PBEsol predicts that Cu_W at the coincidence interface of tetragonal WSi₂(110) with 3C-SiC(111) terminated by Si (interfacial solute density of one atom per 0.71 nm², 4:9 surface cells in coincidence at 0.2°, SiC side strained by -1.7% and -2.5%) (remark: not checked against measurements; an idealized interface, with no sites tried inside the SiC) has a segregation energy at the most stable site, relative to a substitutional site in bulk WSi₂ (negative = favorable segregation) of -1.74 eV.